Computed values

When the splitting of surface-bound AlCl into adsorbed aluminum and chlorine atoms on Mo(110) is calculated with r2SCAN+rVV10//rev-vdW-DF2 (remark: this method puts whole depositions too far uphill), the energy change of the surface reaction, each species adsorbed on its own is -0.35 eV.